Calculated properties

## Mo(CO)6 on low-cristobalite SiO2(101) with OSiMe3 and OH densities of 2.4 and 2.4 per nm², respectively, molecularly adsorbed at 0.61 per nm²
r²SCAN+rVV10 results
remark: one of several forms of this termination
net atoms-in-molecules (Bader) charge on the adsorbate: -0.03 e
vacuum energy level shift on adsorption: 0.08 eV

## MoN adsorbate on Mo(111)
rev-vdW-DF2 results
net QTAIM charge on the adsorbate: -0.84 e
ΔΦ_ads at an area of 1.2 nm² per adsorbate: 0.10 eV
top harmonic vibrational frequency of the adsorbed species: 589 cm-1

## Ru(cyclo[C(C(CH3)2)CHCHC(CH3)CHCH])(chd) adsorbed on Ru(0001), chd: 1,3-cyclohexadiene
rev-vdW-DF2 results
remark: a bond is so stretched that an adsorbate may be little more than its pieces; some starts fell apart, so it may be short-lived
net QTAIM charge on the adsorbate: -0.53 e
ΔΦ_ads at an area of 1.59 nm² per adsorbate: -1.27 eV
top harmonic vibrational frequency of the adsorbed species: 3087 cm-1

## clean alpha-phase Al2O3(0001) substrate after CF adsorption, molecularly adsorbed at 0.73 per nm²
r²SCAN+rVV10 results
remark: at best metastable, as a reacted form is lower in r2SCAN+rVV10
net atoms-in-molecules (Bader) charge on the adsorbate: -0.26 e
vacuum energy level shift on adsorption: 0.17 eV
size of the Hirshfeld-partitioned spin moment on the adsorbed species: 0.77 μB

## HfI4 on clean anatase TiO2(101), molecularly adsorbed at 0.86 per nm²
r²SCAN+rVV10 results
net atoms-in-molecules (Bader) charge on the adsorbate: 0.35 e
vacuum energy level shift on adsorption: 0.84 eV

## CHCHC surface species on a TaSi2(10-12) slab with silicon termination
rev-vdW-DF2 results
remark: the surface itself rearranges
net QTAIM charge on the adsorbate: -2.18 e
ΔΦ_ads at an area of 1.53 nm² per adsorbate: -0.23 eV
top harmonic vibrational frequency of the adsorbed species: 2991 cm-1

## SiF4 adsorbed on Si(100)-(2×1), with one H on each dimer atom, coverage 0.85 per nm², intact
r²SCAN+rVV10 results
net atoms-in-molecules (Bader) charge on the adsorbate: -0.05 e
vacuum energy level shift on adsorption: 0.04 eV

## SiMe3Cl adsorbed on amorphous Si2N2O with 1.7 NH2, 3.4 OH and 3.4 NH per nm², molecularly adsorbed at 0.85 per nm²
r²SCAN+rVV10 results
remark: one small patch, and a learned potential made the glass; the surface is metastable, as it has a lower form
net atoms-in-molecules (Bader) charge on the adsorbate: 0.02 e
vacuum energy level shift on adsorption: -0.29 eV

## surface-bound CH on (210)-oriented TiSi (silicon termination, axial lengths b < c < a)
rev-vdW-DF2 results
net QTAIM charge on the adsorbate: -1.43 e
ΔΦ_ads at an area of 0.97 nm² per adsorbate: -0.04 eV
top harmonic vibrational frequency of the adsorbed species: 3011 cm-1

## CHCN surface species on a CoSi2(111) slab with silicon termination
rev-vdW-DF2 results
net QTAIM charge on the adsorbate: -1.39 e
ΔΦ_ads at an area of 1.12 nm² per adsorbate: -0.10 eV
top harmonic vibrational frequency of the adsorbed species: 3027 cm-1

## CHF3 on (2×1) Si0.5Ge0.5(100) with the dimer dangling bonds saturated by chlorine, one Cl per dimer atom, molecularly adsorbed at 0.82 per nm²
r²SCAN+rVV10 results
remark: one random arrangement of the alloy
net atoms-in-molecules (Bader) charge on the adsorbate: -0.02 e
vacuum energy level shift on adsorption: 0.40 eV

## W(CO)6/fluorinated m-ZrO2(-111) (18.0 F nm⁻²), molecularly adsorbed at 0.75 per nm²
r²SCAN+rVV10 results
remark: the surface is metastable, as it has a lower form; a bond of the surface opens
net atoms-in-molecules (Bader) charge on the adsorbate: 0.05 e
vacuum energy level shift on adsorption: -0.50 eV